Calculated properties

We ran ωB97X-D3(BJ) on the gas-phase abstraction W((CH3)3CN)2(N(CH3)2)2 + OH → W((CH3)3CN)2(CH3NCH2)(N(CH3)2) + H2O and found that its d(C-H) for the reacting bond of reactant 1 is 1.10 Å, its first-reactant Mayer bond order for the C–H bond that undergoes reaction is 0.95, its q(W) (Hirshfeld, reactant 1) is 0.65 e and its Hirshfeld partial charge on C at the reaction center of the first reactant is -0.07 e.
When the transition state of the gas-phase abstraction Sc(Me-amd)3 + CH3 → Sc(CH3NC(CH2)NCH3)(Me-amd)2 + CH4 (doublet path; Me-amd: N,N'-dimethylacetamidinate) is calculated with ωB97X-D3(BJ), the length of the C-H bond being cleaved is 1.31 Å, the C–H Mayer BO (bond being broken) is 0.54, the incipient C–H bond distance is 1.39 Å and the Mayer bond order of the forming C-H bond is 0.50.
When the transition state of the gas-phase abstraction Cu(P(CH3)3)(acac) + O → Cu(CH3C(O)CHC(CH2)O)(P(CH3)3) + OH (triplet path; acac: acetylacetonate) is calculated with ωB97X-D3(BJ), the length of the C-H bond being cleaved is 1.32 Å, the C–H Mayer BO (bond being broken) is 0.55, the incipient O–H bond distance is 1.24 Å and the Mayer bond order of the forming O-H bond is 0.44.
We ran ωB97X-D3(BJ) on the transition state of the gas-phase abstraction Cu(Me-amd) + H → Cu(CH3NC(CH3)NCH2) + H2 (doublet path; Me-amd: N,N'-dimethylacetamidinate) and found that its length of the C-H bond being cleaved is 1.58 Å, its C–H Mayer BO (bond being broken) is 0.32, its incipient H–H bond length is 1.08 Å and its Mayer bond order for the newly forming hydrogen–hydrogen bond is 0.32.